Calculated properties

crystal; space group; system; method; mass-weighted displacement ΔQ between charge states 0 and -1 [amu^½ Å]; largest single-atom relaxation between charge states 0 and -1 [Å]
α-quartz silicon(IV) oxide; #154; Zr_Si-S_O, spin-polarized, total moment 0 μB at charge state 0 and 1 μB at charge state -1; HSE06; 4.58; 0.37